DFT results

At the DFT (PBEsol) level, the fcc Cu Σ5(310)[001] symmetric tilt grain boundary with substitutional Sc (one Sc atom per 0.20 nm² of boundary, pulled along its normal at 0 K with the lateral lattice held, 40-site bicrystal 3.6 Å across at its narrowest with boundaries 12 Å apart, strain counted from the clean bicrystal's length, tension positive) (remark: not fully relaxed) shows a normal traction at 24% strain of 12.7 GPa and a normal traction at 27% strain of 12.9 GPa.